DFT results

LDA gives YAgTe2 [C2/m] an electron effective mass of 0.67 m_0.

r²SCAN predicts that AgRbCsP [P2$_1$/m, #11] (remark: doubtful) has an electron effective mass of 0.37 m_0.

HSE06 predicts that rhombohedral CrFrTe2 [R-3m] has an electron effective mass of 0.23 m_0.

HSE06+D3 gives C$_{28}$H$_{24}$N$_2$O$_4$Se$_4$ [P$\bar{1}$, #2] (remark: doubtful) an electron effective mass of 1.21 m_0.

N12 gives ordered Cs$_{0.25}$K$_{0.25}$Na$_{0.5}$CdP [I4mm, #107] an electron effective mass of 0.11 m_0.

LDA predicts that Ga$_5$In$_2$N$_7$ [R3m, #160] has an electron effective mass of 0.09 m_0.

r²SCAN predicts that Al$_2$InScCu$_4$S$_4$Se$_4$ [C2, #5] (-1% biaxial strain in the (100) plane) has an electron effective mass of 0.22 m_0.

HSE06 gives HfNa$_2$Cl$_4$Br$_2$ [C2/m, #12] (remark: doubtful) an electron effective mass of 2.30 m_0.

PBEsol predicts that Li$_2$HAsS$_4$ [P1, #1] (on the lattice of Li2HPS4) has an electron effective mass of 1.13 m_0.

PBEsol predicts that wolframite-type WMgO$_4$ (+0.75% uniaxial strain along [100]) has an electron effective mass of 2.29 m_0.

PBEsol predicts that a sheet of SnS (on the lattice of SnSe) has an electron effective mass of 0.21 m_0.

r²SCAN predicts that Nb$_2$AuCuAg$_4$Te$_8$ [I$\bar{4}$m2, #119] (remark: doubtful) has an electron effective mass of 1.10 m_0.